Simulation summary

We ran r2SCAN+rVV10//rev-vdW-DF2 on Al(iPr-amd)Cl2 adsorbed on Al/Co-terminated CoAl(110) (iPr-amd: N,N'-diisopropylacetamidinate) (remark: the same calculation in rev-vdW-DF2 missed its lab check on binding energies; the program warned about an electronic state; the slab's lower magnetic state isn't used) and found that its harmonic free energy of adsorption at 10 Pa (200 °C) is -0.35 eV, its harmonic free energy of adsorption at 10 Pa (300 °C) is -0.02 eV and its harmonic free energy of adsorption at 10 Pa (400 °C) is 0.32 eV. When BH2OH* on Ru(0001) is calculated with RPBE//rev-vdW-DF2 (remark: the same calculation in rev-vdW-DF2 missed its lab check), the adsorption energy (negative if bound) is -1.35 eV and the formation energy (against BH3(g), H2O(g) and H2(g)) is -2.65 eV. We ran transition-state theory on optB88-vdW//r2SCAN+rVV10 on the reaction O-H* + PCl3 → O-PCl2* + HCl on methylated amorphous SiO2 (a model of SiOCH), with 2.8 Si-CH3 and 1.4 OH per nm² (1.45 nm² cell, gas at 10 Pa) (remark: r2SCAN+rVV10 missed its lab check on sticking probabilities; one patch of a glass that a learned potential made; the slab may have a lower form) and found that its log10 of the net rate per site in s⁻¹, ignoring competing reactions (150 °C) is -9.3, its log10 of the net rate per site in s⁻¹, ignoring competing reactions (250 °C) is -7.7, its log10 of the net rate per site in s⁻¹, ignoring competing reactions (350 °C) is -6.5 and its log10 of the net rate per site in s⁻¹, ignoring competing reactions (450 °C) is -5.6. When the gas-phase reaction RuF3 + SiH4 → RuHF2 + SiH3F is calculated with transition-state theory on PBE0-D3(BJ) (remark: not checked against measurements; the reactants first form a complex; oxidative addition wasn't searched), the log10 of the rate per molecule in s⁻¹ under 100 Pa of the co-reactant (300 °C) is 6.2 and the log10 of the rate per molecule in s⁻¹ under 100 Pa of the co-reactant (400 °C) is 5.8.